First-principles data

crystal & symmetry & system & functional & remark & Be 1s binding energy minus that of beryllium substituting for boron in charge state -1 [eV] \\
\hline
h-boron nitride & No. 194 & substitutional Be on the B site adjacent to a vacancy on the N sublattice, at the measured lattice, charge +2, atom: Be with 3 N at 1.56 to 1.89 Å, part of the defect & HSE06 ΔSCF on r2SCAN geometries & such values missed their lab check, which had only other elements & 5.22 \\